When the reaction Ti(NH)F* → Ti(NH)* + F* on N/Ti-terminated TiN(100) is calculated with rev-vdW-DF2, the Ti-F separation at the saddle point for the dissociating bond is 3.40 Å, the imaginary frequency of the transition state (magnitude, rigid slab) is 155 cm⁻¹, the Bader charge on the adsorbate in the transition state (net) is -0.66 e and the E<sub>ZPE</sub>(TS) − E<sub>ZPE</sub>(IS) is -0.04 eV.